Calculated properties

DFT-r2SCAN predicts that potassium cyanate (space group R3m) has a magnetic moment of 0.00 μ_B/atom.
DFT-PBEsol predicts that Ti4Hg2ON (space group P-3m1) has an intrinsic resistivity at 300 K of 23.9 uOhm cm.
DFT-HSE06 gives Sn2(BO3)I (space group P321) a theoretical band gap E_g of 2.88 eV.
DD-r2SCANH with spin-orbit coupling gives K2PtP2 (space group Cmcm) a theoretical band gap E_g of 1.27 eV.
r2SCAN+rVV10, from the Fermi surface predicts that K2PdH5 (space group P4/mmm) has a mean free-carrier plasma frequency ω_pl of 3.10 eV.
r2SCAN with independent particles and HSE06's gap, at long wavelengths predicts that Zr2SnO5 (space group P21/c) has a long-wavelength birefringence in the independent-particle approximation of 0.061 and a static refractive index in the independent-particle approximation of 2.18.
DFT-PBEsol gives Ca2Pd (space group Pnma) (wavelength: 633, thickness: 10) a smallest eigenvalue of the plasma frequency tensor of 2.88 eV, a R at 633 nm of 62 %, a localized surface plasmon resonance quality factor −ε_1/ε_2 at 633 nm of 0.84, a CIELAB L* of 80, a redness (a*) of -3 and a yellowness (b*) of 19.
DFT-r2SCAN gives NaIr(HF2)2F2 (space group C2/m) a magnetic moment of 0.00 μ_B/atom.